First-principles data

pristine Ru(0001), C atom (in C6H18HfN3; bonded to 3 H and N; C-N 1.45 Å; one of 5 alike) of the adsorbed product of the step Hf(NMe2)4 → Hf(NMe2)3* + NMe2*, coverage 0.99 per nm² | PBEsol ΔSCF on r²SCAN+rVV10 geometries (remark: not checked against measurements; the product may have lower forms; the hole is probably overscreened in this small cell; a charge-transfer final state, so the main line may lie higher) | core-level C 1s binding-energy shift (relative to C bonded to 3 H and N in gaseous Hf(NMe2)4, after adding the adsorbate-free surface's work function) 0.49 eV
bare Mo(110) surface, inhibitor layer of imidazole (bound by imidazole → C3H3N2* + ½ H2), 1.54 nm² cell | RPBE//r²SCAN+rVV10 (remark: r2SCAN+rVV10 missed its lab check on layers' densities and losses) | saturation coverage (until sites run out or further molecules gain over 2.0 eV less than the first) 5.2 molecules per nm²